Calculated properties

HSE06 predicts that SrAlGeCl (P3m1) has a calculated smallest direct band-gap energy Eg,dir of 1.94 eV, a ρ of 3.46 g/cm^3 and a ΔE vs. competing phases of 209 meV/atom.

HSE06 gives Hf3N3SeCl (R3m) a calculated smallest direct band-gap energy Eg,dir of 3.01 eV.

r²SCAN gives 6H-Ru2InBa3O9 a calculated smallest direct band-gap energy Eg,dir of 0.73 eV.

r²SCAN predicts that CoBaO2 (C2/c, no. 15) has a calculated smallest direct band-gap energy Eg,dir of 0.68 eV.